r2SCAN predicts that rhombohedral LiCuO2 (#166) has a formation energy of -1.26 eV/atom.
r2SCAN gives the (30-34) face of hexagonal Sr6RhCu5As6 (#189) a work function of 3.48 eV.
r2SCAN+rVV10 predicts that rhombohedral K6YZr4Se10 (#166) has a barrier to sliding of 0.20 meV/Å² and a barrier to sliding, at the harder gap if there are two of 0.20 meV/Å².
r2SCAN predicts that Sr2TaN3 (Cmcm) has a bulk modulus of 115 GPa.
RPBE predicts that the (001) face of orthorhombic Sc2NiAs (#59) has an adsorption energy of whole H2O in RPBE of -0.39 eV.
HSE06 predicts that wurtzite beryllium oxide (#186) has a theoretical band gap of 9.52 eV. Measurements on it find a band gap of 10.59 eV (wurtzite).
r2SCAN predicts that tetragonal Ta16CuS4 (#111) has a formation energy of -0.34 eV/atom.
r2SCAN gives tetragonal Ti4ON (#109) a density of 5.01 g/cm³, an energy above competing phases of 23 meV/atom, a cohesive energy of 6.09 eV/atom and a states at Fermi level of 0.44 per eV per atom.
HSE06 gives orthorhombic RbK3Lu3HfO7N (#26) a theoretical least direct gap of 4.19 eV.
r2SCAN predicts that YScN2 (R-3m) has a shear modulus of 140 GPa and a Young's modulus of 336 GPa.
HSE06 predicts that monoclinic Li4ZnGe2Te3S4 (#9) has a theoretical least direct gap of 2.71 eV and a theoretical band gap with spin-orbit coupling of 2.48 eV.
HSE06 gives NdAgO2 (R-3m) (remark: without spin-orbit coupling) a least vertical distance from the electrons' band to the next, near its edge, in HSE06, up to 5 eV of 2.69 eV.
r2SCAN+U predicts that CrTi23O48 (P1) (element: O) has an energy of a vacancy of O in a face of 3.86 eV.
r2SCAN predicts that orthorhombic CsTa28Nb16Bi8 (#65) has a formation energy of -0.03 eV/atom.
r2SCAN predicts that the (001) face of tetragonal Nd2Ni2In (#141) (ISPIN = 1) has a surface energy of 1.09 J/m2.
r2SCAN gives the (116) face of ThCr2Si2-type LuIr2Si2 a work function of 4.24 eV.